At the DFT (r2SCAN) level, HoCo2Si2 [I4/mmm, #139] shows a plasma energy (a) of 3.5 eV and a plasma energy (c) of 5.1 eV.
At the DFT (r2SCAN) level, YAlC [Cmcm, #63] shows a plasma energy (a) of 2.4 eV, a plasma energy (b) of 2.5 eV and a plasma energy (c) of 3.4 eV.
At the DFT (r2SCAN) level, CaIr2Si2 [I4/mmm, #139] shows a plasma energy of 4.6 eV, a root mean square Fermi speed of 0.73 ×10⁶ m/s, a coupling weighted logarithmic mean phonon energy of 23 meV, a coupling weighted root mean square phonon energy of 31 meV, a lambda times mean square phonon energy of 200 meV² and a phonon energy below which half of lambda lies of 20 meV.
At the DFT (PBEsol) level, D023 MnPd3 [I4/mmm] shows a plasma energy (carriers by spin, each) of 2.6 eV, a states at Fermi level (carriers by spin, each) of 0.43 per eV per atom, an electron phonon coupling lambda (carriers by spin, each) of 0.21 and a transport electron phonon coupling (carriers by spin, each) of 0.21.
According to DFT (r2SCAN), CaNiIn4 [Cmcm, #63] has a plasma energy of 5.1 eV, a root mean square Fermi speed of 0.82 ×10⁶ m/s, a states of both spins at Fermi level of 0.33 per eV per atom, an electron phonon coupling lambda of 0.31, a transport electron phonon coupling of 0.31 and a phonon energy below which half of the transport coupling lies of 11 meV.
At the DFT (r2SCAN) level, Sc2AlSi2 [P4/mbm] shows a plasma energy of 3.3 eV, a root mean square Fermi speed of 0.49 ×10⁶ m/s, a states of both spins at Fermi level of 0.31 per eV per atom, an electron phonon coupling lambda of 0.27, a transport electron phonon coupling of 0.29 and a phonon energy below which half of the transport coupling lies of 26 meV.
According to PBEsol+SOC, Hf3In [Pm-3m] has a plasma energy of 3.6 eV, a root mean square Fermi speed of 0.39 ×10⁶ m/s, a coupling weighted logarithmic mean phonon energy of 12 meV, a coupling weighted root mean square phonon energy of 13 meV, a lambda times mean square phonon energy of 61 meV² and a phonon energy below which half of lambda lies of 13 meV.
According to PBEsol+SOC, TiNb3Ir4 [P4/mmm, #123] has a plasma energy of 5.7 eV, a root mean square Fermi speed of 0.50 ×10⁶ m/s, a coupling weighted logarithmic mean phonon energy of 9.7 meV, a coupling weighted root mean square phonon energy of 14 meV, a lambda times mean square phonon energy of 200 meV² and a phonon energy below which half of lambda lies of 11 meV.